Calculated properties

At the PET-OMat-S (machine-learned potential) level, orthorhombic Ag<sub>2</sub>ZnSiS<sub>2</sub>Se<sub>2</sub> [Fmm2, No. 42] shows an arithmetic mean of the Voigt and Reuss shear moduli of 21.23 GPa, a polycrystalline Young's modulus (Hill) of 56.53 GPa, a VRH Poisson's ratio of 0.331, an isotropic aggregate V<sub>P</sub> of 4.193 km/s, a transverse elastic wave velocity in the polycrystal of 2.107 km/s and a Debye temperature derived from elastic moduli of 247.2 K.

According to GGA-PBEsol, tetragonal AlB<sub>2</sub>As<sub>3</sub> [I-4m2, No. 119] has a calculated E<sub>g</sub>^dir of 0.555 eV.

At the MACE-MPA-0 (machine-learned potential) level, hexagonal Ru<sub>6</sub>Ge<sub>2</sub>Si [P-6, No. 174] shows a lowest Γ-point phonon frequency excluding acoustic modes (imaginary reported as negative) of 66.49 cm⁻¹.

According to vdW-DF3-opt1, tetragonal Ti<sub>2</sub>Pt<sub>2</sub>NiCuZn<sub>2</sub> [P-4m2, No. 115] has a calculated band gap E<sub>g</sub> of 0.00 eV.

At the BEEF-vdW level, trigonal ZrMoSe<sub>3</sub>Te [P3m1, No. 156] (shear strain of +4.5% between the [1-100] and [0001] directions) shows a density of states within about 0.2 eV of the Fermi energy of 0.338 states/eV per atom, an E<sub>strain</sub> of 0.591 meV/atom and a shearing stress (τ) of 0.167 GPa.

According to HSE, tetragonal InGaSn<sub>2</sub> [P4/mmm, No. 123] has a density of states within about 0.2 eV of the Fermi energy of 0.409 states/eV per atom and a Fermi velocity averaged over the Fermi surface of 12.81 10⁵ m/s.

At the SevenNet-l3i5 (machine-learned potential) level, rhombohedral Ag<sub>3</sub>Au<sub>3</sub>O<sub>4</sub> [R-3m, No. 166] shows an arithmetic mean of the Voigt and Reuss shear moduli of 8.19 GPa, a polycrystalline Young's modulus (Hill) of 23.10 GPa, an elastic tensor component C<sub>11</sub> of 60.71 GPa, an elastic tensor component C<sub>12</sub> of 37.54 GPa, an elastic tensor component C<sub>13</sub> of 34.12 GPa and an elastic tensor component C<sub>33</sub> of 52.06 GPa.

According to GGA-PBEsol, LaGe [Pnma] (on the lattice of ZrGe) has a density of states within about 0.2 eV of the Fermi energy of 0.770 states/eV per atom.

At the GGA-PBEsol level, orthorhombic TaRu<sub>3</sub>Al<sub>2</sub> [Cmmm, No. 65] shows a cell volume per atom of 14.0 Å³ per atom.

At the r²SCAN level, tetragonal Mg<sub>2</sub>LaCu<sub>2</sub> [I4/mmm, No. 139] shows a cell volume per atom of 21.1 Å³ per atom.

According to GGA-PBEsol, Ti4AuZnC2 [P-6m2] has a ΔH<sub>f</sub> of -0.65 eV/atom.

According to MACE-MPA-0+D3(BJ) (machine-learned potential), ScAl3Ga2N6 [P3m1] has a ΔH<sub>f</sub> of -1.24 eV/atom.